## aqueous [Ru(C₆H₁₅NO₃)(H₂O)₃]³⁺ ion, octahedral, doublet, ligand bound by 2 alcohol OH and 1 amine N, protonated at alcohol O and coordinated alcohol O ×2; ligand, in any protonation state: triethanolamine
B3LYP-D4/C-PCM with no outer waters results
O–H bond length for the most positively charged H: 0.975 Å
zero-point energy: 804.8 kJ mol⁻¹
CN of Ru: 6

## oxidative addition IrCl(CO)₃(g) + SiH₄(g) → IrH(SiH₃)Cl(CO)₃(g)
ωB97X-D3(BJ) results
S(products) − S(reactants) at 298 K and 1 bar: -138.3 J/(mol K)
zero-point vibrational energy contribution to the heat of reaction: 8.8 kJ mol⁻¹

## R3m-phase InGaZnO₄ doped on the In site at Ti/(Ti + In) = 11.1 at.% (1.4×10²¹ Ti atoms/cm³), crystal with Ga and Zn in separate layers, periodic array of neutral dopants, at the undoped r2SCAN lattice, site symmetry m
DFT-r2SCAN results
remark: not checked against measurements; the cell's shape limits the site symmetry
⟨dNN⟩ around Ti: 2.066 Å
smallest interatomic separation between Ti and its nearest neighbors (NN): 2.046 Å
longest bond length around Ti: 2.089 Å
displacement of the Ti atom from its ideal lattice site: 0.02 Å
average nearest-neighbor distance of the replaced atom in the undoped crystal: 2.188 Å

## β-Si3N4(0001) with 6.0 OH and 6.0 NH per nm², reaction C3H9Si* + H2 → C3H10Si + H* at a full inhibitor layer of (dimethylamino)trimethylsilane (bound by SiMe3(NMe2) + H* → SiC3H9* + C2H7N; 2.0 per nm²), 1.50 nm² cell
ωB97M-V//r²SCAN+rVV10 results
remark: r2SCAN+rVV10 missed its lab check on layers' densities and losses; the slab has a lower form
ΔE‡ (from the adsorbed state): 2.78 eV
apparent barrier (transition state vs. separated reactants): 2.74 eV
reaction energy to the adsorbed products, relative to the separated reactants: 0.98 eV
ΔEr for non-interacting reactants going to non-interacting products: 1.49 eV
energy of desorption of the volatile product: 0.51 eV